Simulation summary

| formula | system | functional | remark | atoms-in-molecules (AIM) net charge on the oxygen atom [e] |
|---|---|---|---|---|
| interstitial O in a stack of amorphous HfO2 between TiN(001) electrodes | 3.2 Å inside the electrode from interface 1, 8.6×10¹³ per cm² | PBEsol | one site in one model | -1.11 |